Relaxed structures from a DFT study of these cases:
- C on O's site with added H near the interface of amorphous HfO2 on amorphous In3GaZn2O8
- C on O's site near the interface of amorphous HfO2 on amorphous In3GaZn2O8

They can include metastable forms and reference structures, such as a clean host or a free molecule. Learned potentials proposed many of the starting structures, and made any amorphous part.

A periodic cell (CGa10Hf40In30O159Zn20, charge +2), relaxed in r2SCAN:
260
Lattice="11 0 0 0 11 0 0 0 26.6804" pbc="T T T"
O 4.378 5.725 0.345
In 1.736 9.248 0.296
O 5.085 10.982 0.516
Ga 0.841 4.076 0.745
O 3.489 8.249 0.736
O 10.51 5.382 0.907
In 9.628 1.827 0.956
Zn 5.071 1.854 1.076
O 0.42 7.77 1.133
O 7.003 5.29 1.427
Zn 6.915 7.386 1.437
O 7.435 9.649 1.487
O 8.865 7.338 1.584
In 9.633 9.386 1.806
O 0.576 2.611 1.91
O 0.716 10.191 1.936
In 1.861 0.946 2.037
O 1.945 5.038 1.991
In 4.857 9.498 1.978
In 3.663 6.489 2.115
Zn 7.234 0.399 2.304
In 8.884 5.262 2.329
O 3.562 2.155 2.395
Ga 0.746 6.448 2.415
O 9.249 0.401 2.48
O 6.408 2.257 2.507
Zn 5.919 4.111 2.46
O 9.135 3.197 2.747
O 5.39 7.6 2.761
O 3.133 10.4 2.967
Zn 3.022 3.778 3.303
O 2.131 7.314 3.321
O 4.589 5.009 3.481
O 5.791 10.694 3.548
O 10.52 5.897 3.665
Zn 4.277 0.879 3.796
In 1.569 9.224 3.765
Zn 7.753 2.429 3.937
O 10.29 9.084 3.904
In 10.974 3.418 3.957
O 0.688 1.302 4.242
O 7.898 5.639 4.218
In 9.966 0.125 4.522
In 5.773 6.59 4.645
In 9.249 7.375 4.664
O 1.845 3.891 4.815
O 8.019 0.687 4.913
O 7.287 8.092 4.887
In 6.641 9.937 5.327
O 3.507 1.399 5.429
O 7.053 3.102 5.631
O 9.794 3.708 5.634
O 3.875 6.922 5.742
Ga 8.078 4.665 5.829
O 1.867 9.191 5.832
In 1.543 1.356 6.199
In 2.602 5.293 6.162
O 6.3 5.489 6.317
O 4.747 9.729 6.369
O 10.71 0.102 6.525
O 9.878 7.992 6.539
Ga 3.395 8.458 6.617
Ga 4.241 0.455 6.835
Zn 5.466 3.59 6.778
In 7.621 1.448 6.904
Zn 0.301 9.22 6.977
O 7.493 10.383 7.181
O 5.561 1.586 7.381
O 3.773 4.183 7.422
O 8.772 5.368 7.442
O 1.01 5.619 7.414
In 10.578 4.069 7.629
O 2.705 0.416 7.821
O 0.835 2.36 7.927
Ga 9.077 7.136 7.91
O 9.075 2.352 8.026
Zn 6.395 6.096 8.094
O 2.945 8.124 8.431
In 10.311 0.613 8.56
O 6.309 4.066 8.707
O 7.477 7.661 8.704
O 0.524 9.784 8.884
Zn 1.361 6.714 8.97
In 7.013 9.813 9.084
O 10.349 7.086 9.245
Zn 5.382 1.39 9.384
Zn 2.076 2.111 9.384
In 4.313 4.484 9.437
In 2.638 10.014 9.427
In 8.049 3.423 9.571
O 4.874 10.459 9.594
O 7.245 1.138 9.663
O 5.272 6.439 9.679
O 9.065 10.077 9.735
O 10.075 4.322 9.764
O 3.959 2.508 9.906
O 2.653 5.61 10.181
Ga 10.496 8.827 10.256
O 10.357 1.298 10.507
In 3.672 7.385 10.609
O 2.251 0.577 10.722
Ga 9.769 5.976 10.748
O 1.25 7.831 10.75
O 7.924 5.389 10.911
In 6.927 7.191 10.929
O 6.578 9.201 11.134
O 1.593 3.039 11.218
In 8.48 0.622 11.256
O 9.123 7.708 11.315
O 3.414 9.195 11.548
O 8.377 2.869 11.602
In 10.535 3.123 11.588
Ga 5.046 10.184 11.552
Zn 0.693 0.451 11.816
In 3.525 1.959 11.951
O 10.829 9.717 12.032
In 2.086 4.842 12.09
O 4.04 4.043 12.222
O 10.733 5.263 12.232
O 5.391 0.922 12.262
O 5.128 6.852 12.373
Zn 7.393 4.361 12.452
In 1.38 8.411 12.753
O 10.695 1.531 13.135
Ga 5.199 5.127 13.135
In 9.109 8.794 13.092
O 8.098 10.696 13.071
O 2.189 6.482 13.45
O 2.517 0.998 13.558
O 5.105 9.863 13.624
Zn 5.705 8.04 13.841
O 7.622 2.125 13.881
O 7.571 7.666 13.886
O 10.691 7.66 13.93
O 1.163 3.92 13.966
C 8.035 3.168 14.143
Hf 6.315 0.365 14.251
Hf 0.174 5.75 14.29
Zn 3.312 10.397 14.327
Zn 9.701 0.568 14.667
Hf 1.088 2.037 14.653
O 2.262 8.756 14.693
O 4.37 5.265 14.877
O 5.172 1.984 15.116
O 9.519 5.415 15.341
Zn 7.99 6.675 15.42
Hf 3.103 6.983 15.352
O 0.42 10.905 15.372
O 8.021 0.248 15.519
O 10.281 2.369 15.591
O 4.886 7.926 15.637
Hf 5.578 3.912 15.89
O 1.385 6.001 15.972
O 5.704 10.732 16.144
O 2.386 2.351 16.21
O 3.035 10.708 16.292
O 6.789 5.425 16.385
O 7.365 2.813 16.467
Hf 9.202 3.763 16.511
Hf 1.305 9.739 16.671
Hf 4.257 1.158 16.856
O 7.646 7.9 16.996
Hf 5.793 8.909 17.17
O 2.552 7.834 17.333
Hf 7.76 0.907 17.371
O 4.482 3.486 17.398
O 10.763 8.184 17.363
O 0.129 4.157 17.552
O 9.476 10.692 17.722
Hf 1.999 3.312 17.902
Hf 0.883 6.54 17.905
O 9.228 2.139 18.225
O 8.712 4.799 18.157
O 5.886 1.272 18.299
Hf 7.07 6.032 18.349
Hf 9.025 8.788 18.336
O 5.328 7.384 18.438
O 4.492 9.887 18.51
O 7.197 10.013 18.473
O 1.255 10.671 18.471
O 3.327 1.838 18.663
O 2.24 5.134 18.808
O 0.863 2.16 19.112
Hf 10.479 0.573 19.258
O 6.008 4.756 19.29
Hf 10.092 3.715 19.449
Hf 3.661 8.147 19.433
Hf 5.214 2.974 19.497
O 8.331 7.204 19.502
O 10.724 5.876 19.558
O 1.53 7.665 19.716
O 10.04 9.427 19.987
Hf 5.89 10.693 20.031
Hf 2.489 0.662 20.118
O 6.824 2.405 20.499
O 4.506 1.027 20.728
O 9.819 1.965 20.705
O 8.696 4.514 20.684
O 3.644 6.572 20.724
O 2.702 9.696 20.736
Hf 1.558 5.73 20.756
O 5.075 9.033 20.909
O 0.615 0.173 21.019
O 0.49 3.98 21.071
O 4.286 3.689 21.165
Hf 9.304 6.349 21.162
Hf 0.694 9.062 21.223
O 7.355 10.621 21.338
O 2.286 1.914 21.729
O 0.135 6.972 21.9
Hf 7.52 3.458 21.986
Hf 0.293 2.119 22.128
O 8.047 7.611 22.105
Hf 4.433 5.49 22.288
O 6.441 5.182 22.382
O 2.28 5.614 22.618
Hf 3.909 9.121 22.627
Hf 4.15 2.137 22.68
Hf 8.213 9.527 22.674
O 1.973 8.556 22.836
O 10.234 9.393 22.797
O 4.201 0.021 23.119
O 8.89 5.354 23.062
O 6.206 2.342 23.23
O 8.932 2.597 23.263
O 4.826 7.366 23.29
O 0.603 0.663 23.738
O 4.059 4.028 23.656
O 0.459 3.243 23.829
Hf 7.284 6.58 23.817
Hf 1.369 6.875 23.89
O 8.628 10.919 24.246
O 7.284 8.643 24.271
O 3.217 1.815 24.567
Hf 9.745 4.199 24.55
Hf 7.532 1.694 24.68
Hf 10.51 10.237 24.715
O 6.139 0.184 24.923
O 10.945 5.898 24.922
O 3.76 9.182 24.862
O 5.769 5.78 24.994
O 2.82 6.301 25.096
Hf 4.133 0.104 25.279
Hf 1.187 1.875 25.293
O 0.598 8.496 25.257
O 8.048 3.508 25.465
O 8.424 6.249 25.487
Hf 3.873 4.3 25.626
Hf 4.513 7.372 25.616
Hf 7.287 9.892 26.096
O 10.855 0.546 26.219
O 10.603 3.108 26.197
O 9.294 9.143 26.222
O 5.31 3.123 26.346
O 2.178 3.496 26.292
Zn 6.769 4.668 26.309
Hf 10.037 7.107 26.371
O 2.396 0.297 26.523
O 7.94 0.959 26.634
O 6.064 8.278 26.568

A periodic cell (CGa10Hf40In30O159Zn20, charge +2), relaxed in r2SCAN:
260
Lattice="11 0 0 0 11 0 0 0 26.6804" pbc="T T T"
O 4.343 5.725 0.337
In 1.728 9.246 0.279
O 5.071 10.992 0.529
Ga 0.841 4.07 0.75
O 3.475 8.247 0.743
O 10.517 5.384 0.913
In 9.634 1.816 0.958
Zn 5.06 1.868 1.067
O 0.412 7.772 1.138
O 6.99 5.291 1.439
Zn 6.916 7.388 1.431
O 7.432 9.627 1.486
O 8.866 7.33 1.611
In 9.634 9.38 1.808
O 0.578 2.603 1.918
O 0.72 10.19 1.937
In 1.875 0.938 2.013
O 1.941 5.024 2.01
In 4.862 9.49 1.973
In 3.662 6.485 2.118
Zn 7.222 0.4 2.241
In 8.882 5.248 2.32
O 3.563 2.152 2.402
Ga 0.739 6.442 2.412
O 9.24 0.393 2.495
O 6.394 2.245 2.523
Zn 5.92 4.099 2.467
O 9.13 3.185 2.755
O 5.39 7.592 2.775
O 3.144 10.399 2.971
Zn 3.014 3.775 3.301
O 2.126 7.303 3.327
O 4.588 4.997 3.488
O 5.814 10.685 3.551
O 10.527 5.867 3.674
Zn 4.3 0.875 3.785
In 1.581 9.219 3.757
Zn 7.76 2.371 3.936
O 10.303 9.072 3.912
In 10.97 3.405 3.958
O 0.693 1.287 4.249
O 7.909 5.62 4.22
In 9.979 0.109 4.53
In 5.789 6.565 4.646
In 9.259 7.359 4.657
O 1.849 3.838 4.839
O 7.301 8.069 4.929
O 8.043 0.665 4.966
In 6.668 9.931 5.329
O 3.539 1.372 5.437
O 7.072 3.063 5.632
O 9.8 3.65 5.656
Ga 8.098 4.631 5.817
O 3.88 6.863 5.752
O 1.906 9.169 5.833
In 1.568 1.367 6.182
In 2.605 5.24 6.179
O 6.314 5.453 6.315
O 4.77 9.697 6.382
O 10.751 0.076 6.539
O 9.932 7.961 6.532
Ga 3.426 8.414 6.6
Zn 5.494 3.554 6.724
Ga 4.267 0.426 6.839
In 7.641 1.442 6.957
Zn 0.34 9.199 6.966
O 7.49 10.367 7.216
O 5.572 1.56 7.425
O 3.796 4.09 7.399
O 8.803 5.357 7.417
O 1.044 5.517 7.487
In 10.535 4.001 7.677
O 2.735 0.413 7.845
O 0.849 2.325 7.937
Ga 9.145 7.104 7.903
O 9.078 2.312 8.118
Zn 6.528 6.025 8.1
O 3.004 8.058 8.432
In 10.346 0.575 8.567
O 6.415 4.028 8.681
O 7.557 7.593 8.736
O 0.561 9.701 8.9
Zn 1.405 6.647 8.991
In 7.045 9.71 9.091
Zn 2.142 2.051 9.324
O 10.385 7.017 9.268
Zn 5.395 1.323 9.42
In 4.428 4.422 9.361
In 2.68 9.953 9.4
O 4.903 10.401 9.611
O 7.261 1.163 9.743
O 5.367 6.374 9.704
O 9.099 10.032 9.735
In 8.008 3.321 9.792
O 10.056 4.232 9.821
O 3.971 2.48 9.966
O 2.815 5.497 10.234
Ga 10.514 8.754 10.253
O 10.423 1.225 10.527
In 3.755 7.353 10.557
O 2.217 0.495 10.689
Ga 9.791 5.909 10.776
O 1.341 7.677 10.755
In 6.997 7.074 11.007
O 6.616 9.108 11.112
O 8.015 5.273 11.164
In 8.528 0.55 11.265
O 1.714 2.98 11.29
O 9.163 7.664 11.332
O 5.827 3.572 11.478
O 3.451 9.138 11.542
In 10.599 3.025 11.643
Ga 5.108 10.083 11.581
Zn 0.697 0.342 11.845
O 8.495 2.696 11.835
In 3.456 1.73 11.907
O 10.91 9.594 12.036
In 1.948 4.872 12.051
O 5.378 0.865 12.224
O 10.843 5.219 12.189
O 5.309 6.896 12.441
C 5.838 4.07 12.558
In 1.492 8.292 12.748
Zn 7.963 4.258 12.919
In 9.209 8.761 13.117
O 8.091 10.657 13.05
O 10.817 1.477 13.166
Ga 4.386 5.453 13.204
O 2.656 6.476 13.339
O 2.584 0.942 13.612
O 5.189 9.843 13.646
O 1.207 3.932 13.949
O 10.807 7.47 13.85
O 7.732 7.688 14.025
Zn 5.869 8.036 13.956
Hf 6.36 0.406 14.208
O 9.084 4.646 14.396
Hf 10.962 5.572 14.419
Zn 3.398 10.339 14.405
Zn 9.752 0.739 14.708
Hf 1.163 2.038 14.713
O 2.254 8.744 14.695
O 5.233 2.03 14.989
O 4.425 5.375 15.062
O 8.054 0.419 15.411
O 0.456 10.982 15.417
Hf 3.125 7.056 15.511
O 10.403 2.489 15.638
Zn 8.264 6.739 15.559
O 4.908 8.029 15.662
Hf 5.73 3.916 15.802
O 1.479 5.897 15.884
O 5.779 10.811 16.134
O 2.479 2.441 16.217
O 7.439 2.806 16.32
O 6.971 5.417 16.339
O 9.971 5.959 16.251
O 3.073 10.757 16.319
Hf 9.177 3.891 16.447
Hf 1.309 9.77 16.716
Hf 4.312 1.24 16.837
O 7.622 7.952 17.042
Hf 5.798 8.97 17.216
Hf 7.772 0.943 17.333
O 4.711 3.447 17.337
O 2.495 7.875 17.326
O 10.78 8.299 17.378
O 0.084 4.128 17.604
Hf 0.599 6.414 17.693
O 9.469 10.704 17.672
Hf 1.946 3.335 17.924
O 9.202 2.109 18.239
O 8.587 4.668 18.226
O 5.92 1.302 18.299
Hf 7.053 6.048 18.339
Hf 9.02 8.826 18.345
O 5.282 7.408 18.403
O 4.482 9.926 18.527
O 7.204 10.058 18.5
O 1.263 10.692 18.49
O 3.352 1.92 18.651
O 2.159 5.185 18.718
O 0.863 2.142 19.127
Hf 10.45 0.575 19.262
O 5.954 4.843 19.335
Hf 3.594 8.171 19.409
Hf 5.242 3.017 19.481
Hf 10.013 3.694 19.457
O 10.65 5.886 19.513
O 8.314 7.204 19.491
O 1.476 7.73 19.753
O 9.995 9.497 20.001
Hf 5.882 10.714 20.049
Hf 2.488 0.698 20.094
O 6.824 2.453 20.516
O 4.503 1.055 20.721
O 9.799 1.958 20.715
O 8.684 4.521 20.739
Hf 1.511 5.791 20.665
O 3.614 6.579 20.656
O 2.702 9.732 20.739
O 5.064 9.046 20.91
O 0.62 0.199 21.013
O 0.467 4.001 21.037
O 4.278 3.698 21.15
Hf 9.272 6.363 21.161
Hf 0.69 9.086 21.211
O 7.326 10.657 21.379
O 2.285 1.937 21.719
O 0.089 6.986 21.888
Hf 7.487 3.491 22.027
Hf 0.3 2.151 22.103
O 8.015 7.625 22.106
Hf 4.391 5.505 22.233
O 6.403 5.206 22.399
O 2.25 5.643 22.546
Hf 3.895 9.141 22.614
Hf 4.141 2.156 22.668
Hf 8.195 9.539 22.683
O 1.954 8.569 22.827
O 10.211 9.405 22.803
O 4.195 0.038 23.122
O 8.849 5.365 23.093
O 6.184 2.358 23.264
O 8.899 2.611 23.292
O 4.792 7.372 23.279
O 4.026 4.056 23.629
O 0.595 0.674 23.735
O 0.441 3.254 23.823
Hf 7.257 6.59 23.823
Hf 1.348 6.871 23.848
O 7.266 8.65 24.281
O 8.611 10.923 24.273
O 3.212 1.836 24.568
Hf 9.728 4.201 24.558
Hf 7.515 1.705 24.704
Hf 10.505 10.244 24.706
O 6.131 0.186 24.938
O 10.927 5.907 24.911
O 3.741 9.197 24.867
O 5.752 5.791 25.006
O 2.8 6.3 25.064
Hf 4.126 0.117 25.275
Hf 1.177 1.886 25.283
O 0.587 8.498 25.252
O 8.049 3.508 25.509
O 8.402 6.268 25.512
Hf 3.864 4.302 25.603
Hf 4.483 7.376 25.607
Hf 7.281 9.88 26.09
O 10.85 0.551 26.22
O 10.603 3.111 26.204
O 9.291 9.142 26.23
O 5.306 3.127 26.334
O 2.174 3.502 26.291
Zn 6.758 4.685 26.312
Hf 10.035 7.11 26.364
O 2.389 0.306 26.524
O 6.039 8.28 26.574
O 7.921 0.954 26.669

A periodic cell (CGa10Hf40In30O159Zn20, charge +2), relaxed in r2SCAN:
260
Lattice="11 0 0 0 11 0 0 0 26.6804" pbc="T T T"
In 1.73 9.242 0.287
O 4.366 5.716 0.352
O 5.084 10.976 0.515
Ga 0.829 4.075 0.744
O 3.473 8.238 0.744
O 10.501 5.38 0.908
In 9.615 1.824 0.953
Zn 5.069 1.85 1.063
O 0.41 7.766 1.135
O 6.987 5.283 1.428
Zn 6.909 7.382 1.438
O 7.434 9.638 1.485
O 8.857 7.327 1.595
In 9.622 9.383 1.803
O 0.562 2.61 1.906
O 0.706 10.189 1.923
In 1.852 0.943 2.022
O 1.932 5.024 2.004
In 4.851 9.485 1.969
In 3.651 6.479 2.122
Zn 7.227 0.403 2.274
In 8.869 5.247 2.321
O 3.549 2.155 2.365
Ga 0.734 6.441 2.411
O 9.239 0.397 2.48
O 6.376 2.247 2.532
Zn 5.904 4.102 2.457
O 9.111 3.184 2.74
O 5.381 7.587 2.759
O 3.131 10.401 2.952
Zn 3.011 3.759 3.3
O 2.117 7.304 3.324
O 4.575 4.994 3.489
O 5.799 10.683 3.525
O 10.513 5.873 3.66
In 1.558 9.224 3.732
Zn 4.302 0.888 3.75
In 10.963 3.417 3.931
O 10.286 9.078 3.897
Zn 7.738 2.415 3.952
O 0.683 1.291 4.212
O 7.889 5.615 4.217
In 9.96 0.121 4.515
In 5.788 6.572 4.631
In 9.249 7.36 4.641
O 1.841 3.838 4.831
O 8.019 0.685 4.928
O 7.295 8.081 4.853
In 6.656 9.928 5.297
O 3.538 1.434 5.379
O 9.785 3.696 5.609
O 7.051 3.083 5.659
O 3.888 6.908 5.707
Ga 8.067 4.649 5.834
O 1.861 9.186 5.795
In 1.563 1.404 6.139
In 2.636 5.269 6.136
O 6.303 5.497 6.325
O 4.741 9.739 6.307
O 10.736 0.089 6.502
O 9.862 7.97 6.525
Ga 3.402 8.462 6.53
Ga 4.258 0.47 6.773
Zn 5.466 3.574 6.781
In 7.609 1.408 6.943
Zn 0.297 9.193 6.939
O 7.491 10.334 7.161
O 0.99 5.634 7.304
O 5.554 1.574 7.399
O 3.789 4.191 7.436
O 8.773 5.333 7.456
In 10.607 4.051 7.568
O 2.719 0.456 7.756
O 0.863 2.365 7.885
Ga 9.043 7.122 7.89
O 9.096 2.335 8.014
Zn 6.364 6.094 8.109
O 2.949 8.136 8.347
In 10.331 0.575 8.52
O 6.321 4.073 8.694
O 7.456 7.638 8.705
O 0.565 9.744 8.85
Zn 1.281 6.643 8.894
In 7.031 9.783 9.086
O 10.321 7.105 9.219
Zn 2.115 2.094 9.336
In 2.659 10.06 9.323
Zn 5.385 1.308 9.417
In 8.114 3.511 9.489
In 4.357 4.443 9.472
O 7.247 1.002 9.576
O 4.845 10.364 9.583
O 10.186 4.348 9.709
O 9.105 10.025 9.712
O 5.285 6.42 9.767
O 3.994 2.476 9.902
O 2.645 5.562 10.049
Ga 10.529 8.817 10.238
In 3.581 7.427 10.328
O 10.433 1.21 10.458
O 2.309 0.54 10.696
Ga 9.83 5.989 10.726
O 1.266 7.708 10.694
O 7.997 5.391 10.803
In 6.963 7.189 10.973
O 1.638 3.001 11.149
In 8.486 0.637 11.202
O 6.601 9.203 11.156
O 9.15 7.687 11.365
O 8.457 2.822 11.452
In 10.569 3.059 11.477
O 3.449 9.055 11.581
Ga 5.033 10.129 11.576
Zn 0.76 0.41 11.803
In 3.534 1.967 11.946
In 1.994 4.855 11.939
O 10.969 9.648 12.012
O 5.35 0.891 12.169
O 4.064 4.11 12.181
O 10.79 5.217 12.192
Zn 7.631 4.417 12.372
O 5.587 6.764 12.626
In 1.552 8.326 12.689
O 10.783 1.57 13.053
In 9.273 8.839 13.111
O 8.249 10.786 13.063
Ga 4.464 5.501 13.265
O 2.671 6.459 13.289
O 2.517 0.989 13.535
O 6.995 2.388 13.627
O 5.125 9.925 13.65
O 10.866 7.52 13.81
C 6.693 3.578 13.85
O 1.291 3.963 13.92
Zn 5.881 8.171 13.942
O 7.763 7.999 14.173
Hf 6.322 0.503 14.279
Hf 0.119 5.632 14.318
Zn 3.331 10.412 14.345
Zn 9.633 0.746 14.476
Hf 1.109 2.064 14.631
O 2.241 8.752 14.692
O 4.279 5.324 15.092
O 5.022 1.916 15.228
O 9.401 5.303 15.214
O 10.276 2.519 15.438
O 0.357 10.99 15.356
O 8.023 0.466 15.456
Zn 7.985 6.68 15.458
Hf 3.114 7.094 15.5
O 4.91 7.999 15.675
Hf 5.593 3.912 15.925
O 1.328 6.072 15.922
O 5.814 10.765 16.232
O 2.299 2.282 16.251
O 3.021 10.653 16.298
O 6.775 5.463 16.401
O 7.319 2.827 16.525
Hf 9.153 3.719 16.542
Hf 1.216 9.819 16.649
Hf 4.233 1.105 16.932
O 7.638 7.894 17.077
Hf 5.814 8.939 17.229
Hf 7.712 0.897 17.357
O 4.363 3.424 17.435
O 2.564 7.811 17.39
O 10.76 8.205 17.364
O 0.149 4.203 17.541
O 9.445 10.704 17.712
Hf 2.039 3.311 17.911
Hf 0.857 6.521 17.906
O 8.743 4.869 18.133
O 9.239 2.165 18.175
O 5.87 1.272 18.36
Hf 7.071 6.055 18.367
Hf 9.023 8.799 18.366
O 5.317 7.405 18.483
O 4.479 9.922 18.531
O 7.202 10.022 18.542
O 1.213 10.71 18.462
O 3.283 1.803 18.721
O 2.226 5.164 18.82
O 0.838 2.204 19.129
Hf 10.457 0.605 19.247
O 5.991 4.74 19.241
Hf 10.109 3.748 19.441
Hf 3.643 8.17 19.449
Hf 5.171 2.982 19.495
O 8.329 7.22 19.543
O 10.714 5.892 19.571
O 1.502 7.681 19.734
O 10.025 9.457 20.004
Hf 5.883 10.733 20.073
Hf 2.456 0.675 20.174
O 6.788 2.412 20.517
O 9.783 1.995 20.688
O 8.67 4.524 20.66
O 3.627 6.603 20.746
O 4.478 1.044 20.776
Hf 1.549 5.752 20.763
O 2.672 9.708 20.754
O 5.056 9.063 20.932
O 0.575 0.197 21.029
O 0.457 4.006 21.092
O 4.25 3.711 21.166
Hf 9.291 6.346 21.178
Hf 0.669 9.071 21.236
O 7.333 10.652 21.395
O 2.252 1.936 21.769
O 0.119 6.982 21.916
Hf 7.518 3.459 21.98
Hf 0.246 2.136 22.134
O 8.037 7.609 22.127
Hf 4.419 5.497 22.291
O 6.427 5.184 22.376
O 2.268 5.621 22.627
Hf 3.892 9.125 22.642
Hf 4.133 2.151 22.689
Hf 8.195 9.525 22.695
O 10.216 9.396 22.813
O 1.955 8.564 22.851
O 4.169 0.027 23.137
O 8.869 5.338 23.063
O 6.197 2.356 23.241
O 8.936 2.587 23.261
O 4.816 7.37 23.306
O 0.577 0.671 23.744
O 4.048 4.04 23.661
O 0.449 3.253 23.837
Hf 7.266 6.574 23.822
Hf 1.355 6.878 23.895
O 7.264 8.637 24.289
O 8.612 10.913 24.27
O 3.209 1.83 24.584
Hf 9.734 4.2 24.556
Hf 7.517 1.694 24.679
Hf 10.498 10.239 24.725
O 6.126 0.185 24.921
O 10.928 5.902 24.924
O 3.745 9.182 24.878
O 5.755 5.776 25
O 2.804 6.301 25.108
Hf 4.12 0.108 25.282
Hf 1.174 1.88 25.291
O 0.584 8.496 25.264
O 8.039 3.503 25.467
O 8.411 6.242 25.491
Hf 3.861 4.296 25.631
Hf 4.499 7.368 25.62
Hf 7.269 9.889 26.097
O 10.843 0.55 26.227
O 10.59 3.108 26.2
O 9.281 9.137 26.227
O 5.308 3.121 26.343
O 2.164 3.498 26.296
Zn 6.758 4.663 26.308
Hf 10.025 7.107 26.373
O 2.383 0.294 26.522
O 7.913 0.962 26.65
O 6.043 8.278 26.582
